First-principles data

According to HSE06 on r²SCAN geometries, an In atom (neighbours O at 2.06, 2.12, 2.13, 2.24, 2.27 and 2.60 Å; nearest metal Ga at 3.11 Å; 4.0 Å from the defect) at an O vacancy holding one H (charge 0; as H on metal; the missing O was bonded to 2 Ga and 1 Zn; nearest metals Ga at 1.8 Å, Ga at 2.0 Å, Zn at 2.3 Å, In at 3.4 Å and In at 3.9 Å) in low-density a-InGaZnO4 (ρ = 5.24 g/cm³) (remark: not checked against measurements; a learned potential made the glass; it may ionize in a larger cell; this method's Ga and In couplings were 30 to 70% too small in two measured radicals; the isotropic part lacks core polarization; this form is never the stable one in HSE06) has an isotropic hyperfine constant A_iso of ¹¹⁵In of 74.5 MHz, a smallest-magnitude principal value of the ¹¹⁵In hyperfine tensor of 73.5 MHz, a ¹¹⁵In hyperfine coupling tensor principal component (intermediate in magnitude) of 73.7 MHz and a principal value of A(¹¹⁵In) with the largest magnitude of 76.4 MHz.